First-principles data

Formula	Symmetry	System	Method	Remark	Relative energy ΔE with respect to the preferred site in the middle of the terrace [eV]
cubic ruthenium aluminide	Pm-3m, cubic	Cl adatom on the (110) surface, (5 4 -1) vicinal slab (unreconstructed, steps ∥ [1-11], terrace width 10.9 Å), mid-terrace Cl, one Cl per 10.3 Å step length, bonds: 2×Al (terrace), 1×Ru (terrace)	PBEsol	not checked against measurements; on a coarse k-mesh; may be a saddle	0.26